First-principles data

Crystal & System & Method & Remark & ΔE_el(quartet → doublet) [eV] \\
\hline
gaseous CoCp(vtms)⁺ & quartet, cation of: (cyclopentadienyl)(vinyltrimethylsilane)cobalt & r2SCAN-D4//ωB97X-D3(BJ) & a ground state's spin is unsure & -0.42 \\